DFT results

r2SCAN+rVV10 predicts that B(OMe)3 adsorbed on α-cristobalite SiO2(101) with 4.9 single silanols per nm² (coverage 0.61 per nm², intact) (remark: this method missed its lab check) has an adsorption energy, defined as E(adsorbate/surface) − E(surface) − E(free adsorbate) of -0.95 eV. RPBE-D3//r2SCAN+rVV10 gives atomic Br adsorbed on hydroxylated α-Al2O3(0001), with 15.3 bridging OH per nm² (coverage 0.73 per nm²) (remark: not checked against measurements) an adsorption energy, defined as E(adsorbate/surface) − E(surface) − E(free adsorbate) of -0.97 eV and an energy of adsorption from half an isolated Br2 molecule of 0.15 eV. RPBE//rev-vdW-DF2 gives SiH4_ad on the Si termination of tetragonal MoSi2(112) already bearing O adatoms at an areal density of 12.1 nm⁻² (1.24 nm² cell) (remark: the same calculation in rev-vdW-DF2 missed its lab check on clean surfaces; the surface itself rearranges; the layer has a lower arrangement that the search missed; may include a further rebuilding of the surface) an energy of adsorption (negative = exothermic) of 0.02 eV. RPBE//rev-vdW-DF2 predicts that Rh(acac)3* on Rh(111) with 15.9 Si* per nm² (1.57 nm² cell, acac: acetylacetonate) (remark: the same calculation in rev-vdW-DF2 missed its lab check on clean surfaces) has an energy of adsorption (negative = exothermic) of 0.30 eV. optB88-vdW//rev-vdW-DF2 gives Al(CH3)2I adsorbed on Mo(321) (remark: the same calculation in rev-vdW-DF2 missed its lab check; some starts fell apart, so it may be short-lived) an energy of adsorption (negative = exothermic) of -3.02 eV and a ΔE_form (ref. Al(s), CH4(g), HI(g), H2(g)) of -2.95 eV. RPBE//rev-vdW-DF2 predicts that Hacac adsorbed on Al-terminated RuAl(100) (Hacac: acetylacetone (enol)) (remark: the same calculation in rev-vdW-DF2 missed its lab check; some starts fell apart, so it may be short-lived) has an energy of adsorption (negative = exothermic) of -1.34 eV and an E_form (ref. CH4(g), H2O(g), H2(g)) of 4.78 eV. optB88-vdW//rev-vdW-DF2 gives Al(C2H5)F2 adsorbed on Al/Ir-terminated IrAl(110) (remark: the same calculation in rev-vdW-DF2 missed its lab check) an energy of adsorption (negative = exothermic) of -2.24 eV and a ΔE_form (ref. Al(s), CH4(g), HF(g), H2(g)) of -3.79 eV. RPBE-D3//r2SCAN+rVV10 gives NbCl5 adsorbed on hydroxylated monoclinic HfO2(-111), with 2.3 terminal OH and 2.3 bridging OH per nm² (coverage 0.76 per nm², intact) (remark: not checked against measurements; a bond of the surface opens) an adsorption energy, defined as E(adsorbate/surface) − E(surface) − E(free adsorbate) of -2.42 eV. HSE06-D3//r2SCAN+rVV10 predicts that InMe3 adsorbed on hydroxylated bixbyite In2O3(111), with 3.4 bridging OH per nm² (coverage 0.56 per nm², intact) (remark: not checked against measurements; at best metastable, as a reacted form is lower in r2SCAN+rVV10) has an adsorption energy, defined as E(adsorbate/surface) − E(surface) − E(free adsorbate) of -1.59 eV. rev-vdW-DF2//r2SCAN+rVV10 predicts that trimethyl(pyrrolidino)silane adsorbed on hydroxylated monoclinic ZrO2(-111), with 4.5 bridging OH per nm² (coverage 0.75 per nm², intact) (remark: not checked against measurements) has an adsorption energy, defined as E(adsorbate/surface) − E(surface) − E(free adsorbate) of -0.87 eV. HSE06-D3//r2SCAN+rVV10 gives EtSH adsorbed on Si(100)-(2×1), with one Cl on each dimer atom (coverage 0.85 per nm², intact) (remark: not checked against measurements) an adsorption energy, defined as E(adsorbate/surface) − E(surface) − E(free adsorbate) of -0.29 eV. optB88-vdW//rev-vdW-DF2 predicts that CH3CCH on the Si-terminated (021) facet of TiSi2 in the C49 structure (axis convention a < c < b) (remark: the same calculation in rev-vdW-DF2 missed its lab check) has an energy of adsorption (negative = exothermic) of -2.18 eV and a formation energy referenced to gas-phase CH4 and H2 of 2.59 eV. RPBE//rev-vdW-DF2 gives cyclo[CH(CH2CH3)CH2CH2CH2CH2] adsorbed on Ru(10-15) (remark: the same calculation in rev-vdW-DF2 missed its lab check) an energy of adsorption (negative = exothermic) of 0.29 eV and a formation energy referenced to gas-phase CH4 and H2 of 5.96 eV. r2SCAN+rVV10//rev-vdW-DF2 gives AlH2Cl adsorbate on Al3Ti(110), Al-terminated (remark: the same calculation in rev-vdW-DF2 missed its lab check) an energy of adsorption (negative = exothermic) of -2.14 eV and a formation energy E_f with respect to solid aluminum and gaseous HCl and H2 of -2.24 eV. rev-vdW-DF2//r2SCAN+rVV10 predicts that AlCl3 adsorbed on Ge(100)-(2×1), with one Cl on each dimer atom (coverage 0.78 per nm², intact) (remark: not checked against measurements; counts from the monomer, though the vapour can be largely dimers) has an adsorption energy, defined as E(adsorbate/surface) − E(surface) − E(free adsorbate) of -0.68 eV. rev-vdW-DF2 gives trimethyl(pyrrolidino)silane adsorbed on bare W(110) (coverage 0.88 per nm², intact) (remark: the same calculation in r2SCAN+rVV10 missed its lab check) an adsorption energy, defined as E(adsorbate/surface) − E(surface) − E(free adsorbate) of -1.16 eV. RPA@PBEsol//r2SCAN+rVV10 predicts that RuCp2 adsorbed on bare β-Si3N4(0001) (coverage 0.67 per nm², intact) (remark: not checked against measurements; partly dissociated, with a bond stretched by over 18%; the surface is metastable, as it has a lower form) has an adsorption energy, defined as E(adsorbate/surface) − E(surface) − E(free adsorbate) of -2.25 eV. ωB97M-V//r2SCAN+rVV10 gives iPrOH adsorbed on 4H-SiC(0001), with one OH on each top Si atom (coverage 1.02 per nm², intact) (remark: not checked against measurements; an idealized termination) an adsorption energy, defined as E(adsorbate/surface) − E(surface) − E(free adsorbate) of -0.58 eV. r2SCAN+rVV10 gives ZrCl4 on hydroxylated wurtzite-phase ZnO(0001) carrying 5.6 μ-OH groups per nm² (coverage 0.92 per nm², intact) (remark: not checked against measurements; the slab has an unscreened polarization field; a bond of the surface opens) an adsorption energy, defined as E(adsorbate/surface) − E(surface) − E(free adsorbate) of -3.92 eV. rev-vdW-DF2 gives CO2 adsorbed on Si-terminated IrSi(011) (axes b < a < c) (remark: this method missed its lab check) an energy of adsorption (negative = exothermic) of -0.97 eV and an E_form (ref. H2O(g), CH4(g), H2(g)) of 1.01 eV. RPA+rSE@PBEsol//r2SCAN+rVV10 gives AlMe3 adsorbed on Si0.5Ge0.5(100)-(2×1), with one Cl on each dimer atom (coverage 0.82 per nm², intact) (remark: not checked against measurements; one random arrangement of the alloy; counts from the monomer, though the vapour can be largely dimers; at best metastable, as a reacted form is lower in r2SCAN+rVV10) an adsorption energy, defined as E(adsorbate/surface) − E(surface) − E(free adsorbate) of -0.44 eV. rev-vdW-DF2 gives SiH3(NiPr2) on a distorted clean cubic TaN(100) surface (coverage 0.65 per nm², intact) (remark: the same calculation in r2SCAN+rVV10 missed its lab check; the thin slab distorts; the surface is metastable, as it has a lower form; at best metastable, as a reacted form is lower in r2SCAN+rVV10) an adsorption energy, defined as E(adsorbate/surface) − E(surface) − E(free adsorbate) of -1.68 eV. HSE06-D3//r2SCAN+rVV10 gives H2 on the bare Cu2O(111) surface (coverage 0.81 per nm², intact) (remark: distant slab atoms move, so it may depend on the cell's size; the surface is metastable, as it has a lower form) an adsorption energy, defined as E(adsorbate/surface) − E(surface) − E(free adsorbate) of -0.44 eV. RPBE//rev-vdW-DF2 predicts that Al(CH3CH(CH2)CH3)2(N(CH3)2) adsorbed on Al-terminated Al3Ta(110) (remark: the same calculation in rev-vdW-DF2 missed its lab check) has an energy of adsorption (negative = exothermic) of -0.19 eV and a ΔE_form (ref. Al(s), CH4(g), NH3(g), H2(g)) of 8.29 eV. r2SCAN+rVV10//rev-vdW-DF2 gives H2 adsorbed on Si-terminated MnP-type RhSi(011) (axes b < a < c) (remark: the same calculation in rev-vdW-DF2 missed its lab check) an energy of adsorption (negative = exothermic) of -0.05 eV. RPA@PBEsol//r2SCAN+rVV10 gives AlMe3 adsorbed on bare anatase TiO2(101) (coverage 0.86 per nm², intact) (remark: not checked against measurements; counts from the monomer, though the vapour can be largely dimers) an adsorption energy, defined as E(adsorbate/surface) − E(surface) − E(free adsorbate) of -1.34 eV. optB88-vdW//rev-vdW-DF2 predicts that SiO adsorbed on Co/Si-terminated CoSi(100) (remark: the same calculation in rev-vdW-DF2 missed its lab check) has an energy of adsorption (negative = exothermic) of -2.41 eV and an E_form (ref. H2O(g), SiH4(g), H2(g)) of -1.18 eV. r2SCAN+rVV10 gives Al2Me6 adsorbed on bare Cu(111) (coverage 1.14 per nm², intact) (remark: this method missed its lab check) an adsorption energy, defined as E(adsorbate/surface) − E(surface) − E(free adsorbate) of -0.75 eV. HSE06-D3//r2SCAN+rVV10 predicts that CO adsorbed on fluorinated rutile SnO2(110), with 4.7 terminal F and 4.7 bridging F per nm² (coverage 0.78 per nm², intact) (remark: not checked against measurements; depends on the slab's thickness) has an adsorption energy, defined as E(adsorbate/surface) − E(surface) − E(free adsorbate) of -0.23 eV. optB88-vdW//rev-vdW-DF2 predicts that CH3OH(ads) on β-Mo2N(001) (Mo/N-term.) (remark: the same calculation in rev-vdW-DF2 missed its lab check) has an energy of adsorption (negative = exothermic) of -1.02 eV and an E_form (ref. CH4(g), H2O(g), H2(g)) of 0.13 eV. RPBE-D3//r2SCAN+rVV10 gives SiH2I2 adsorbed on bare InP(110) (coverage 0.68 per nm², intact) (remark: the same calculation in r2SCAN+rVV10 missed its lab check; at best metastable, as a reacted form is lower in r2SCAN+rVV10) an adsorption energy, defined as E(adsorbate/surface) − E(surface) − E(free adsorbate) of -0.79 eV. r2SCAN+rVV10 gives Ti(0001) with adsorbed NH2 and no other surface species or termination layer (coverage 0.84 per nm², intact) (remark: this method missed its lab check; the slab's magnetism is unchecked; the slab's magnetism is probably much exaggerated; at best metastable, as a reacted form is lower in r2SCAN+rVV10) an adsorption energy, defined as E(adsorbate/surface) − E(surface) − E(free adsorbate) of -4.20 eV.